Computed values

## Nb-Ti-Pt compound Nb6TiPt (Pm-3, #200)
r²SCAN results
room-temperature resistivity: 108.7 uOhm cm

## Y2La2O (P4/mmm)
GGA-PBEsol results
density: 6.359 g/cm³
nearest-neighbor distance averaged over all atoms: 2.645 Å
lattice parameter a: 4.763 Å
lattice constant c: 5.430 Å
mean first-shell distance at the La site: 3.414 Å

## L12 AuPd3
r²SCAN results
cell volume per atom: 15.5 Å³/atom

## Al4P2AsSb (Amm2, #38)
r²SCAN results
me*: 0.28 m₀

## Y4Ti4Si3Ge (I4mm, #107)
vdW-DF3-opt1 results
enthalpy of formation: -0.71 eV/atom

## calcium tin fluoride CaSnF6 (Fm-3m, #225), at 4 GPa
HSE results
calculated smallest direct gap: 8.400 eV

## lithium ruthenium fluoride LiRuF6 (P312, #149)
optB88-vdW+SOC results
magnetization M: 0.37 μB per atom

## Pb2SeTe (Pmm2, #25)
WC results
cell volume per atom: 31.1 Å³/atom